Simulation summary

Calculations on n-type carriers in triclinic C2H5KN3O3PS2 (P-1, #2) with r2SCAN+SOC (remark: The electrons are so heavy that they may hop rather than move in bands, which the calculation assumes) yield a Seebeck coefficient at 300 K and a carrier concentration of 1e+18 cm⁻³ of -684 μV/K, a Seebeck coefficient at 300 K and a carrier concentration of 1e+19 cm⁻³ of -485 μV/K, a Seebeck coefficient at 300 K and a carrier concentration of 1e+20 cm⁻³ of -287 μV/K and a Seebeck coefficient at 300 K and a carrier concentration of 1e+21 cm⁻³ of -93 μV/K.

With r2SCAN+SOC, we obtain for holes in NbS3-I (P-1) (remark: The undoped crystal's own electrons and holes change the coefficient by 10 μV/K or more up to 10¹⁹ per cm³ at 600 K and up to 10²⁰ at 900 K, and the second set's often at heavier doping and lower temperature too. Those values, of which some even have their sign reversed, hang on the gap, and on giving electrons and holes the same relaxation time. r2SCAN usually makes a gap too narrow. HSE06 gives these bands a gap of 1.09 eV) a Seebeck coefficient at 300 K and a carrier concentration of 1e+18 cm⁻³ of 682 μV/K, a Seebeck coefficient at 300 K and a carrier concentration of 1e+19 cm⁻³ of 484 μV/K, a Seebeck coefficient at 300 K and a carrier concentration of 1e+20 cm⁻³ of 287 μV/K and a Seebeck coefficient at 300 K and a carrier concentration of 1e+21 cm⁻³ of 102 μV/K.